Relaxed structures from a DFT study of Co substituting for Si at the (211) twin boundary in C11b MoSi2

They can include metastable forms and reference structures, such as a clean host or a free molecule. Learned potentials proposed many of the starting structures, and made any amorphous part.

A periodic cell (CoMo54Si107, net moment 2.5 μB), relaxed in r2SCAN with the first 27 atoms held:
162
Lattice="9.3072 3.9741 0 -2.8638 7.9482 0 0 0 25.7905" pbc="T T T"
Si 2.416 1.408 0
Mo 4.375 2.888 0
Si -0.39 4.099 0
Si 6.769 4.099 0
Si 4.564 5.382 0
Mo -0.637 6.862 0
Mo 6.523 6.862 0
Si 1.757 8.073 0
Si 6.712 9.357 0
Si 1.405 5.664 1.226
Si 8.564 5.664 1.226
Si 3.553 9.638 1.226
Mo 1.447 3.079 1.564
Mo 3.594 7.053 1.564
Mo 5.742 11.027 1.564
Si 3.587 4.451 1.991
Si -1.425 8.425 1.991
Si 5.735 8.425 1.991
Si 3.587 4.451 23.8
Si -1.425 8.425 23.8
Si 5.735 8.425 23.8
Mo 1.447 3.079 24.226
Mo 3.594 7.053 24.226
Mo 5.742 11.027 24.226
Si 1.405 5.664 24.564
Si 8.564 5.664 24.564
Si 3.553 9.638 24.564
Si 3.619 1.92 2.449
Si -1.393 5.893 2.448
Si 5.766 5.893 2.447
Mo 5.726 3.322 2.937
Mo 0.714 7.296 2.937
Mo 7.873 7.296 2.935
Si 0.7 4.716 3.428
Si 7.86 4.715 3.426
Si 2.846 8.687 3.434
Si 0.733 2.184 3.85
Si 2.879 6.158 3.85
Si 5.028 10.131 3.849
Mo 2.874 3.58 4.323
Mo -2.137 7.552 4.321
Mo 5.023 7.552 4.323
Si 5.016 4.992 4.83
Si 0.006 8.964 4.829
Si 7.167 8.964 4.83
Si 5.03 2.449 5.255
Si 0.022 6.423 5.261
Si 7.18 6.423 5.254
Mo 0.01 3.841 5.738
Mo 7.178 3.843 5.743
Mo 2.162 7.817 5.748
Si 0.016 1.264 6.217
Si 2.158 5.248 6.224
Si 4.309 9.211 6.213
Si 2.162 2.706 6.691
Si 4.305 6.678 6.686
Si 6.465 10.649 6.684
Mo 4.319 4.103 7.128
Mo -0.704 8.074 7.126
Mo 6.455 8.072 7.131
Si 6.456 5.494 7.639
Si 1.442 9.467 7.63
Si -0.688 5.488 7.655
Si -0.69 2.955 8.072
Si 6.466 2.954 8.064
Si 1.414 6.897 8.183
Mo 1.464 4.332 8.517
Mo 8.615 4.358 8.563
Mo 3.601 8.343 8.553
Si 3.569 5.751 9.044
Si 1.433 1.798 9.056
Si 5.735 9.735 9.051
Si 3.626 3.231 9.463
Si -1.325 7.189 9.455
Si 5.766 7.202 9.469
Mo -1.452 4.593 9.934
Mo 5.761 4.62 9.941
Mo 0.749 8.643 9.934
Si 7.861 6.021 10.435
Si 2.854 10.001 10.445
Co 0.645 6.118 10.701
Si 7.905 3.489 10.904
Si 0.715 3.605 10.879
Si 2.841 7.456 10.856
Mo 0.726 0.894 11.334
Mo 2.919 4.84 11.344
Mo 5.001 8.828 11.335
Si -2.03 6.26 11.639
Si 2.912 2.296 11.656
Si 5.06 6.249 11.653
Si 1.84 6.534 12.825
Si -0.258 2.565 12.865
Si 4.693 3.837 12.9
Mo 7.09 5.051 12.905
Si -0.319 7.834 12.944
Si 6.835 7.807 12.897
Mo 2.069 9.035 12.92
Si 4.031 10.509 12.874
Mo -0.116 5.034 12.972
Si 2.889 2.294 14.121
Si -2.138 6.241 14.124
Si 5.032 6.25 14.114
Mo 0.693 0.891 14.464
Mo 2.832 4.872 14.465
Mo 4.989 8.837 14.458
Si 0.693 3.49 14.89
Si 7.861 3.492 14.88
Si 2.835 7.463 14.862
Si 0.673 6.023 15.345
Si 7.831 6.026 15.336
Si 2.82 9.997 15.332
Mo 5.725 4.623 15.841
Mo 0.712 8.6 15.844
Mo -1.439 4.624 15.864
Si 3.591 3.235 16.318
Si -1.42 7.204 16.32
Si 5.738 7.204 16.316
Si 1.414 1.786 16.742
Si 3.559 5.763 16.738
Si 5.71 9.733 16.742
Mo 1.421 4.364 17.236
Mo 8.579 4.365 17.23
Mo 3.568 8.339 17.227
Si -0.719 2.954 17.724
Si 6.44 2.955 17.72
Si 1.429 6.931 17.721
Si 6.427 5.495 18.147
Si 1.416 9.47 18.148
Si -0.732 5.496 18.154
Mo 4.286 4.101 18.65
Mo -0.726 8.075 18.652
Mo 6.432 8.073 18.654
Si 2.142 2.705 19.11
Si 4.289 6.68 19.107
Si 6.437 10.654 19.109
Si -0.008 1.264 19.576
Si 2.139 5.239 19.576
Si 4.287 9.213 19.573
Mo -0.004 3.843 20.044
Mo 7.155 3.843 20.042
Mo 2.144 7.818 20.042
Si 5.015 2.45 20.537
Si 0.003 6.424 20.539
Si 7.162 6.423 20.537
Si 5.001 4.99 20.962
Si -0.01 8.964 20.962
Si 7.149 8.964 20.962
Mo 2.861 3.579 21.463
Mo -2.15 7.553 21.463
Mo 5.009 7.553 21.463
Si 0.721 2.184 21.944
Si 2.869 6.158 21.944
Si 5.016 10.132 21.944
Si 0.69 4.713 22.367
Si 7.849 4.713 22.366
Si 2.838 8.688 22.366
Mo 5.717 3.321 22.847
Mo 0.706 7.295 22.848
Mo 7.865 7.295 22.848
Si 3.614 1.919 23.346
Si -1.398 5.894 23.346
Si 5.761 5.893 23.345

A periodic cell (CoMo54Si107, net moment 2.2 μB), relaxed in r2SCAN with the first 27 atoms held:
162
Lattice="9.3072 3.9741 0 -2.8638 7.9482 0 0 0 25.7905" pbc="T T T"
Si 2.416 1.408 0
Mo 4.375 2.888 0
Si -0.39 4.099 0
Si 6.769 4.099 0
Si 4.564 5.382 0
Mo -0.637 6.862 0
Mo 6.523 6.862 0
Si 1.757 8.073 0
Si 6.712 9.357 0
Si 1.405 5.664 1.226
Si 8.564 5.664 1.226
Si 3.553 9.638 1.226
Mo 1.447 3.079 1.564
Mo 3.594 7.053 1.564
Mo 5.742 11.027 1.564
Si 3.587 4.451 1.991
Si -1.425 8.425 1.991
Si 5.735 8.425 1.991
Si 3.587 4.451 23.8
Si -1.425 8.425 23.8
Si 5.735 8.425 23.8
Mo 1.447 3.079 24.226
Mo 3.594 7.053 24.226
Mo 5.742 11.027 24.226
Si 1.405 5.664 24.564
Si 8.564 5.664 24.564
Si 3.553 9.638 24.564
Si 3.613 1.918 2.451
Si -1.399 5.892 2.454
Si 5.762 5.892 2.451
Mo 5.72 3.32 2.937
Mo 0.708 7.294 2.936
Mo 7.867 7.295 2.938
Si 0.693 4.714 3.429
Si 7.854 4.713 3.427
Si 2.84 8.687 3.427
Si 0.722 2.184 3.855
Si 2.871 6.155 3.852
Si 5.022 10.13 3.853
Mo 2.866 3.579 4.322
Mo -2.149 7.552 4.32
Mo 5.012 7.55 4.322
Si 5.005 4.988 4.832
Si -0.006 8.964 4.828
Si 7.151 8.967 4.842
Si 5.019 2.445 5.255
Si 0.004 6.415 5.262
Si 7.167 6.42 5.256
Mo -0.004 3.843 5.749
Mo 7.157 3.838 5.74
Mo 2.151 7.813 5.743
Si -0.002 1.262 6.221
Si 2.138 5.236 6.226
Si 4.298 9.212 6.221
Si 2.141 2.694 6.691
Si 4.289 6.673 6.683
Si 6.456 10.656 6.721
Mo 4.291 4.097 7.136
Mo -0.706 8.084 7.093
Mo 6.43 8.064 7.131
Si 6.43 5.487 7.64
Si 1.422 9.467 7.637
Si -0.751 5.497 7.713
Si -0.711 2.938 8.076
Si 6.456 2.942 8.071
Si 1.401 6.927 8.088
Mo 8.543 4.373 8.545
Mo 1.432 4.339 8.56
Mo 3.575 8.33 8.553
Si 3.553 5.752 9.043
Si 1.404 1.709 9.083
Si 5.815 9.758 9.079
Co -1.358 7.16 9.435
Si 3.591 3.217 9.463
Si 5.731 7.191 9.458
Mo -1.436 4.504 9.982
Mo 5.716 4.606 9.958
Mo 0.755 8.618 9.963
Si 0.584 6.023 10.414
Si 2.838 9.995 10.427
Si 7.831 5.996 10.452
Si 0.711 3.47 10.91
Si 7.891 3.488 10.893
Si 2.853 7.463 10.892
Mo 2.829 4.862 11.327
Mo 4.972 8.823 11.325
Mo 0.676 0.918 11.394
Si -2.032 6.322 11.501
Si 2.883 2.281 11.659
Si 5.026 6.252 11.652
Si 4.694 3.847 12.841
Si 6.861 7.848 12.784
Si -0.278 2.569 12.919
Mo -0.066 5.054 12.921
Mo 7.076 5.05 12.908
Si 1.877 6.541 12.881
Si -0.329 7.818 12.877
Mo 2.069 9.035 12.896
Si 4.039 10.509 12.879
Si 2.914 2.28 14.122
Si -2.082 6.248 14.082
Si 5.08 6.259 14.115
Mo 5.031 8.844 14.442
Mo 0.725 0.89 14.472
Mo 2.874 4.869 14.452
Si 0.73 3.501 14.885
Si 7.889 3.494 14.872
Si 2.878 7.472 14.868
Si 0.697 6.028 15.331
Si 7.857 6.028 15.336
Si 2.851 10.001 15.325
Mo 5.754 4.627 15.847
Mo 0.744 8.601 15.845
Mo -1.404 4.631 15.856
Si 3.623 3.235 16.312
Si -1.393 7.204 16.308
Si 5.773 7.212 16.307
Si 1.442 1.788 16.742
Si 3.59 5.765 16.732
Si 5.739 9.739 16.732
Mo 1.451 4.369 17.227
Mo 8.605 4.368 17.227
Mo 3.597 8.343 17.219
Si -0.696 2.96 17.717
Si 6.465 2.957 17.716
Si 1.453 6.932 17.717
Si -0.709 5.5 18.145
Si 6.449 5.499 18.143
Si 1.44 9.472 18.144
Mo 4.307 4.103 18.649
Mo -0.704 8.076 18.65
Mo 6.452 8.077 18.65
Si 2.162 2.708 19.105
Si 4.31 6.682 19.103
Si 6.457 10.656 19.104
Si 0.01 1.267 19.572
Si 2.159 5.241 19.572
Si 4.306 9.215 19.57
Mo 0.013 3.846 20.041
Mo 7.172 3.845 20.04
Mo 2.162 7.82 20.038
Si 5.029 2.452 20.534
Si 0.018 6.426 20.535
Si 7.177 6.426 20.534
Si 5.015 4.992 20.959
Si 0.003 8.966 20.96
Si 7.163 8.966 20.959
Mo 2.873 3.58 21.462
Mo -2.139 7.554 21.462
Mo 5.02 7.554 21.462
Si 0.73 2.185 21.942
Si 2.878 6.159 21.942
Si 5.026 10.133 21.941
Si 0.698 4.715 22.364
Si 7.858 4.715 22.364
Si 2.846 8.689 22.364
Mo 5.725 3.322 22.846
Mo 0.713 7.297 22.846
Mo 7.872 7.296 22.847
Si 3.618 1.92 23.345
Si -1.393 5.895 23.345
Si 5.766 5.894 23.345

A slab (CoMo54Si107, net moment 2.4 μB), relaxed in r2SCAN with the first 27 atoms held:
162
Lattice="9.3072 3.9741 0 -2.8638 7.9482 0 0 0 37.88" pbc="T T F"
Si 3.594 4.459 16.245
Si -1.418 8.433 16.245
Si 5.742 8.433 16.245
Mo 1.453 3.088 16.674
Mo 3.601 7.062 16.674
Mo 5.749 11.036 16.674
Si 1.408 5.668 17.004
Si 8.568 5.668 17.004
Si 3.556 9.642 17.004
Si 2.414 1.414 18.241
Mo 4.373 2.893 18.238
Si -0.395 4.103 18.222
Si 6.764 4.103 18.222
Si 4.562 5.388 18.241
Mo -0.639 6.867 18.238
Mo 6.521 6.867 18.238
Si 1.752 8.077 18.222
Si 6.71 9.362 18.241
Si 1.387 5.667 19.472
Si 8.547 5.667 19.472
Si 3.535 9.641 19.472
Mo 1.431 3.083 19.799
Mo 3.579 7.056 19.799
Mo 5.727 11.031 19.799
Si 3.576 4.454 20.228
Si -1.435 8.428 20.228
Si 5.724 8.428 20.228
Si 2.682 2.358 6.5
Si 4.83 6.332 6.5
Si 6.978 10.306 6.5
Mo 0.689 0.852 6.986
Mo 2.837 4.826 6.986
Mo 4.985 8.8 6.986
Si 0.677 3.493 7.382
Si 7.837 3.493 7.382
Si 2.825 7.467 7.382
Si 0.742 5.976 7.827
Si 7.902 5.976 7.827
Si 2.89 9.951 7.827
Mo -1.43 4.635 8.3
Mo 5.73 4.635 8.3
Mo 0.718 8.609 8.3
Si 3.605 3.22 8.678
Si -1.406 7.194 8.678
Si 5.753 7.194 8.678
Si 1.425 1.798 9.207
Si 3.573 5.772 9.207
Si 5.721 9.746 9.207
Mo 1.433 4.366 9.72
Mo 8.592 4.366 9.72
Mo 3.581 8.34 9.72
Si -0.712 2.965 10.15
Si 6.448 2.965 10.15
Si 1.436 6.939 10.15
Si -0.714 5.507 10.583
Si 6.445 5.507 10.583
Si 1.434 9.481 10.583
Mo 4.307 4.109 11.089
Mo -0.704 8.084 11.089
Mo 6.455 8.084 11.089
Si 2.161 2.71 11.556
Si 4.309 6.684 11.556
Si 6.457 10.658 11.556
Si 0.007 1.279 12.024
Si 2.155 5.253 12.024
Si 4.303 9.227 12.024
Mo 0.008 3.852 12.501
Mo 7.167 3.852 12.501
Mo 2.156 7.826 12.501
Si 5.029 2.456 12.981
Si 0.018 6.43 12.981
Si 7.177 6.43 12.981
Si 5.014 4.998 13.4
Si 0.003 8.972 13.4
Si 7.162 8.972 13.4
Mo 2.876 3.588 13.909
Mo -2.136 7.562 13.909
Mo 5.023 7.562 13.909
Si 0.733 2.192 14.389
Si 2.881 6.167 14.389
Si 5.029 10.141 14.389
Si 0.699 4.723 14.807
Si 7.859 4.723 14.807
Si 2.847 8.697 14.807
Mo 5.726 3.331 15.302
Mo 0.714 7.305 15.302
Mo 7.874 7.305 15.302
Si 3.62 1.927 15.788
Si -1.392 5.901 15.788
Si 5.768 5.901 15.788
Si 3.602 1.924 20.686
Si -1.409 5.898 20.686
Si 5.75 5.897 20.686
Mo 5.708 3.325 21.181
Mo 0.696 7.299 21.182
Mo 7.856 7.3 21.182
Si 0.68 4.717 21.666
Si 7.839 4.717 21.666
Si 2.828 8.691 21.666
Si 0.713 2.187 22.085
Si 2.861 6.16 22.085
Si 5.009 10.134 22.084
Mo 2.853 3.582 22.563
Mo -2.158 7.556 22.563
Mo 5.001 7.556 22.562
Si 4.992 4.995 23.071
Si -0.019 8.969 23.073
Si 7.141 8.97 23.072
Si 5.009 2.453 23.49
Si -0.002 6.428 23.491
Si 7.158 6.428 23.489
Mo -0.007 3.849 23.988
Mo 7.15 3.848 23.985
Mo 2.139 7.822 23.986
Si -0.011 1.271 24.458
Si 2.137 5.245 24.46
Si 4.284 9.218 24.457
Si 2.135 2.708 24.928
Si 4.283 6.681 24.927
Si 6.431 10.656 24.927
Mo 4.28 4.103 25.374
Mo -0.732 8.08 25.377
Mo 6.428 8.079 25.373
Si -0.725 5.508 25.861
Si 6.434 5.503 25.853
Si 1.421 9.474 25.858
Si -0.725 2.962 26.326
Si 6.434 2.959 26.324
Si 1.423 6.933 26.331
Mo 1.423 4.365 26.8
Mo 8.58 4.361 26.788
Mo 3.573 8.333 26.793
Si 1.41 1.783 27.299
Si 3.555 5.753 27.3
Si 5.712 9.738 27.296
Si 3.562 3.204 27.732
Si 5.715 7.191 27.731
Si -1.439 7.197 27.755
Mo -1.455 4.618 28.157
Mo 5.705 4.616 28.161
Mo 0.704 8.586 28.158
Si 0.673 6.047 28.707
Si 7.857 6.024 28.677
Si 2.83 9.998 28.677
Si 0.72 3.477 29.199
Si 7.872 3.471 29.192
Si 2.893 7.456 29.184
Mo 0.665 0.929 29.589
Mo 2.861 4.868 29.593
Mo 5.004 8.869 29.577
Si 2.854 2.212 30.074
Si 5.022 6.235 30.057
Si -2.138 6.259 30.068
Si 4.963 3.738 30.493
Si 7.097 7.711 30.485
Co -0.139 7.713 30.595
Mo -0.066 5.106 30.902
Mo 7.109 5.084 30.899
Mo 2.1 9.047 30.903
Si 1.943 6.568 31.264
Si -0.186 2.628 31.383
Si 4.093 10.534 31.364

A slab (CoMo54Si107, net moment 1.3 μB), relaxed in r2SCAN with the first 27 atoms held:
162
Lattice="9.3072 3.9741 0 -2.8638 7.9482 0 0 0 37.88" pbc="T T F"
Si 3.594 4.459 16.245
Si -1.418 8.433 16.245
Si 5.742 8.433 16.245
Mo 1.453 3.088 16.674
Mo 3.601 7.062 16.674
Mo 5.749 11.036 16.674
Si 1.408 5.668 17.004
Si 8.568 5.668 17.004
Si 3.556 9.642 17.004
Si 2.414 1.414 18.241
Mo 4.373 2.893 18.238
Si -0.395 4.103 18.222
Si 6.764 4.103 18.222
Si 4.562 5.388 18.241
Mo -0.639 6.867 18.238
Mo 6.521 6.867 18.238
Si 1.752 8.077 18.222
Si 6.71 9.362 18.241
Si 1.387 5.667 19.472
Si 8.547 5.667 19.472
Si 3.535 9.641 19.472
Mo 1.431 3.083 19.799
Mo 3.579 7.056 19.799
Mo 5.727 11.031 19.799
Si 3.576 4.454 20.228
Si -1.435 8.428 20.228
Si 5.724 8.428 20.228
Si 2.682 2.358 6.5
Si 4.83 6.332 6.5
Si 6.978 10.306 6.5
Mo 0.69 0.852 6.986
Mo 2.838 4.826 6.986
Mo 4.985 8.8 6.986
Si 0.678 3.493 7.382
Si 7.837 3.493 7.382
Si 2.825 7.467 7.382
Si 0.742 5.976 7.827
Si 7.902 5.976 7.827
Si 2.89 9.951 7.827
Mo -1.429 4.635 8.3
Mo 5.73 4.635 8.3
Mo 0.719 8.609 8.3
Si 3.606 3.22 8.678
Si -1.406 7.194 8.678
Si 5.754 7.194 8.678
Si 1.425 1.798 9.207
Si 3.573 5.772 9.207
Si 5.721 9.746 9.207
Mo 1.433 4.366 9.72
Mo 8.592 4.366 9.72
Mo 3.581 8.34 9.72
Si -0.712 2.965 10.15
Si 6.448 2.965 10.15
Si 1.436 6.939 10.15
Si -0.714 5.508 10.584
Si 6.446 5.508 10.584
Si 1.434 9.482 10.584
Mo 4.307 4.109 11.089
Mo -0.704 8.084 11.089
Mo 6.455 8.084 11.089
Si 2.161 2.71 11.556
Si 4.309 6.684 11.556
Si 6.457 10.659 11.556
Si 0.008 1.279 12.024
Si 2.156 5.253 12.024
Si 4.303 9.227 12.024
Mo 0.008 3.852 12.5
Mo 7.167 3.852 12.5
Mo 2.156 7.826 12.5
Si 5.029 2.456 12.981
Si 0.018 6.43 12.981
Si 7.177 6.43 12.981
Si 5.015 4.998 13.4
Si 0.003 8.972 13.4
Si 7.163 8.972 13.4
Mo 2.876 3.588 13.909
Mo -2.136 7.562 13.909
Mo 5.024 7.562 13.909
Si 0.733 2.193 14.389
Si 2.881 6.167 14.389
Si 5.029 10.141 14.389
Si 0.699 4.723 14.807
Si 7.859 4.723 14.807
Si 2.847 8.697 14.807
Mo 5.726 3.331 15.301
Mo 0.715 7.305 15.301
Mo 7.874 7.305 15.301
Si 3.62 1.927 15.789
Si -1.391 5.901 15.788
Si 5.768 5.901 15.789
Si 3.602 1.924 20.687
Si -1.409 5.897 20.686
Si 5.75 5.897 20.689
Mo 5.708 3.326 21.181
Mo 0.697 7.3 21.18
Mo 7.856 7.299 21.18
Si 0.681 4.717 21.666
Si 7.84 4.717 21.666
Si 2.828 8.691 21.667
Si 0.714 2.186 22.086
Si 2.862 6.16 22.086
Si 5.009 10.134 22.086
Mo 2.854 3.582 22.561
Mo -2.158 7.556 22.56
Mo 5.002 7.556 22.562
Si 4.99 4.994 23.079
Si -0.018 8.971 23.074
Si 7.141 8.969 23.072
Si 5.009 2.453 23.491
Si 0 6.427 23.489
Si 7.158 6.426 23.49
Mo -0.008 3.847 23.983
Mo 7.151 3.847 23.984
Mo 2.14 7.823 23.985
Si -0.009 1.27 24.458
Si 2.138 5.245 24.458
Si 4.284 9.22 24.46
Si 2.139 2.707 24.933
Si 4.282 6.68 24.928
Si 6.432 10.654 24.926
Mo 4.28 4.104 25.377
Mo -0.733 8.076 25.369
Mo 6.431 8.078 25.374
Si -0.722 5.502 25.853
Si 6.432 5.502 25.855
Si 1.42 9.484 25.863
Si -0.722 2.955 26.328
Si 6.428 2.958 26.327
Si 1.421 6.935 26.332
Mo 1.424 4.361 26.78
Mo 8.578 4.355 26.787
Mo 3.578 8.335 26.792
Si 1.427 1.786 27.309
Si 3.558 5.75 27.294
Si 5.711 9.732 27.294
Si -1.44 7.189 27.729
Si 5.712 7.189 27.732
Si 3.531 3.191 27.827
Mo 0.711 8.578 28.143
Mo -1.448 4.614 28.165
Mo 5.71 4.618 28.162
Si 0.693 6.034 28.679
Si 7.841 6.021 28.678
Si 2.819 10.001 28.662
Si 0.763 3.471 29.184
Si 7.887 3.473 29.188
Si 2.881 7.44 29.193
Mo 0.684 0.911 29.564
Mo 2.836 4.913 29.59
Mo 4.995 8.859 29.584
Si -2.146 6.23 30.056
Si 5.024 6.227 30.061
Co 2.78 2.315 30.348
Si 4.895 3.716 30.479
Si 7.127 7.703 30.49
Si -0.083 7.761 30.47
Mo -0.051 5.089 30.904
Mo 7.105 5.074 30.9
Mo 2.069 9.084 30.879
Si -0.086 2.59 31.331
Si 4.107 10.536 31.335
Si 1.947 6.6 31.367

A slab (CoMo54Si107, net moment 2.1 μB), relaxed in r2SCAN with the first 27 atoms held:
162
Lattice="9.3072 3.9741 0 -2.8638 7.9482 0 0 0 37.88" pbc="T T F"
Si 3.594 4.459 16.245
Si -1.418 8.433 16.245
Si 5.742 8.433 16.245
Mo 1.453 3.088 16.674
Mo 3.601 7.062 16.674
Mo 5.749 11.036 16.674
Si 1.408 5.668 17.004
Si 8.568 5.668 17.004
Si 3.556 9.642 17.004
Si 2.414 1.414 18.241
Mo 4.373 2.893 18.238
Si -0.395 4.103 18.222
Si 6.764 4.103 18.222
Si 4.562 5.388 18.241
Mo -0.639 6.867 18.238
Mo 6.521 6.867 18.238
Si 1.752 8.077 18.222
Si 6.71 9.362 18.241
Si 1.387 5.667 19.472
Si 8.547 5.667 19.472
Si 3.535 9.641 19.472
Mo 1.431 3.083 19.799
Mo 3.579 7.056 19.799
Mo 5.727 11.031 19.799
Si 3.576 4.454 20.228
Si -1.435 8.428 20.228
Si 5.724 8.428 20.228
Si 2.682 2.358 6.5
Si 4.83 6.332 6.5
Si 6.978 10.306 6.5
Mo 0.69 0.852 6.986
Mo 2.837 4.826 6.986
Mo 4.985 8.8 6.986
Si 0.677 3.492 7.382
Si 7.837 3.492 7.382
Si 2.825 7.466 7.382
Si 0.742 5.976 7.827
Si 7.902 5.976 7.827
Si 2.89 9.951 7.827
Mo -1.429 4.635 8.3
Mo 5.73 4.635 8.3
Mo 0.718 8.609 8.3
Si 3.606 3.22 8.678
Si -1.406 7.194 8.678
Si 5.753 7.194 8.678
Si 1.425 1.798 9.207
Si 3.573 5.772 9.207
Si 5.721 9.746 9.207
Mo 1.433 4.366 9.72
Mo 8.592 4.366 9.72
Mo 3.581 8.34 9.72
Si -0.712 2.965 10.15
Si 6.448 2.965 10.15
Si 1.436 6.939 10.15
Si -0.714 5.507 10.584
Si 6.445 5.507 10.584
Si 1.434 9.481 10.584
Mo 4.307 4.109 11.089
Mo -0.704 8.084 11.089
Mo 6.455 8.084 11.089
Si 2.161 2.71 11.556
Si 4.309 6.684 11.556
Si 6.457 10.658 11.556
Si 0.008 1.279 12.024
Si 2.156 5.253 12.024
Si 4.303 9.227 12.024
Mo 0.008 3.852 12.5
Mo 7.167 3.852 12.501
Mo 2.156 7.826 12.501
Si 5.029 2.456 12.981
Si 0.018 6.43 12.981
Si 7.177 6.43 12.981
Si 5.015 4.998 13.4
Si 0.003 8.972 13.4
Si 7.162 8.972 13.4
Mo 2.876 3.588 13.909
Mo -2.136 7.562 13.909
Mo 5.024 7.562 13.909
Si 0.733 2.192 14.389
Si 2.881 6.167 14.389
Si 5.029 10.141 14.389
Si 0.699 4.723 14.807
Si 7.859 4.723 14.807
Si 2.847 8.697 14.807
Mo 5.726 3.331 15.301
Mo 0.715 7.305 15.301
Mo 7.874 7.305 15.301
Si 3.62 1.927 15.788
Si -1.392 5.901 15.788
Si 5.768 5.901 15.788
Si 3.602 1.923 20.687
Si -1.409 5.898 20.686
Si 5.75 5.897 20.686
Mo 5.707 3.325 21.181
Mo 0.696 7.299 21.18
Mo 7.856 7.3 21.18
Si 0.68 4.717 21.666
Si 7.84 4.717 21.665
Si 2.828 8.691 21.668
Si 0.714 2.186 22.085
Si 2.861 6.16 22.087
Si 5.009 10.134 22.086
Mo 2.853 3.581 22.562
Mo -2.157 7.556 22.562
Mo 5.001 7.556 22.561
Si 4.992 4.994 23.072
Si -0.018 8.968 23.073
Si 7.14 8.969 23.072
Si 5.008 2.454 23.493
Si 0 6.427 23.491
Si 7.158 6.427 23.489
Mo -0.009 3.848 23.983
Mo 7.151 3.849 23.982
Mo 2.138 7.822 23.982
Si -0.011 1.27 24.457
Si 2.135 5.247 24.463
Si 4.283 9.217 24.463
Si 2.136 2.705 24.922
Si 4.282 6.677 24.926
Si 6.433 10.654 24.926
Mo 4.279 4.104 25.378
Mo -0.73 8.079 25.378
Mo 6.432 8.079 25.371
Si -0.722 5.505 25.856
Si 6.433 5.506 25.854
Si 1.425 9.472 25.862
Si -0.728 2.96 26.323
Si 6.436 2.957 26.322
Si 1.434 6.931 26.349
Mo 1.417 4.353 26.783
Mo 8.585 4.361 26.786
Mo 3.581 8.337 26.775
Si 1.406 1.784 27.29
Si 3.544 5.781 27.34
Si 5.707 9.737 27.301
Si 3.559 3.211 27.729
Si -1.442 7.185 27.736
Si 5.696 7.196 27.732
Mo -1.453 4.62 28.163
Mo 5.718 4.604 28.153
Mo 0.687 8.585 28.174
Si 2.85 9.951 28.647
Si 0.734 6.041 28.695
Si 7.846 6.022 28.662
Si 0.71 3.464 29.183
Si 7.886 3.476 29.215
Co 2.887 7.335 29.307
Mo 0.7 0.915 29.574
Mo 2.841 4.842 29.595
Mo 5.011 8.883 29.603
Si 5.002 6.25 29.998
Si 2.868 2.258 30.069
Si -2.143 6.229 30.071
Si 4.961 3.734 30.476
Si -0.085 7.735 30.498
Si 7.101 7.709 30.477
Mo 2.146 9.042 30.839
Mo -0.051 5.044 30.902
Mo 7.081 5.094 30.888
Si -0.195 2.58 31.346
Si 1.869 6.592 31.357
Si 4.074 10.584 31.412
